First-principles data

Li2MgW2O8 [P-1] | r²SCAN | hole mass along an axis tilted 9° from [111] 1.5 m_0 | hole mass along an axis tilted 17° from [11−1] 9.5 m_0 | hole mass along an axis tilted 3° from [1−10] 12 m_0
SrPb2I6 [C2/m] | r2SCAN+rVV10 | hole mass along an axis tilted 3° from [10−1] 1.6 m_0 | hole mass 25° off the ab-plane normal 1.9 m_0 | effective mass of holes in the b direction 2.3 m_0
VS2Cl2 [C2/m] | r2SCAN+rVV10 | effective mass of holes in the b direction 4.4 m_0 | hole effective mass perpendicular to the bc plane 6.0 m_0 | hole eff. mass (c direction) 15 m_0
Na7H5O [No. 63] | r²SCAN | mh* (∥ a) 0.81 m_0
Ca2SnVO6 [No. 14] | r2SCAN+U | mh* (21° from a*) 3.4 m_0 | effective mass of holes in the b direction 4.9 m_0
CrV3O9 [No. 15] | r2SCAN+U | hole mass 9° off the ab-plane normal 2.4 m_0 | effective mass of holes in the b direction 13 m_0
K3YAc2O6 [No. 12] | r²SCAN | m* of holes at 4° from the a-axis 2.2 m_0 | effective mass of holes in the b direction 2.8 m_0 | hole mass 4° off the ab-plane normal 23 m_0
Sr3Fe2O5Cl2 [No. 139] | r2SCAN+U | effective mass of holes in the a–b plane 0.70 m_0
Bi2MgVO6 [P21/c] | r2SCAN+U | mh* (2° from a*) 1.3 m_0 | effective mass of holes in the b direction 2.1 m_0 | effective hole mass along a direction tilted 2° from the c axis 7.5 m_0
Ba2Y(BO3)2Cl [P21/m] | r²SCAN | effective mass of holes in the b direction 2.1 m_0 | hole mass along an axis tilted 21° from [10−1] 2.9 m_0 | hole mass along an axis tilted 10° from [101] 14 m_0
Tb2S3 [No. 62] | r²SCAN | hole eff. mass (c direction) 0.46 m_0 | mh* (∥ a) 0.88 m_0 | effective mass of holes in the b direction 1.8 m_0
AgPdF4 [No. 15] | r²SCAN | mh* (8° from a*) 4.2 m_0 | effective hole mass along a direction tilted 8° from the c axis 13 m_0 | effective mass of holes in the b direction 26 m_0
SrTeS3 [No. 33] | r2SCAN+rVV10 | effective mass of holes in the b direction 0.44 m_0 | hole eff. mass (c direction) 0.51 m_0 | mh* (∥ a) 0.61 m_0
Mg2VBr6 [No. 162] | r2SCAN+U+rVV10 | effective mass of holes in the a–b plane 8.6 m_0 | hole eff. mass (c direction) 35 m_0
Mg2HfTiN4 [No. 10] | r²SCAN | m* of holes at 2° from the a-axis 0.37 m_0 | effective mass of holes in the b direction 0.49 m_0 | hole mass 2° off the ab-plane normal 2.0 m_0
Ga4HCl6 [No. 31] | r2SCAN+rVV10 | hole eff. mass (c direction) 1.7 m_0 | mh* (∥ a) 10 m_0 | effective mass of holes in the b direction 20 m_0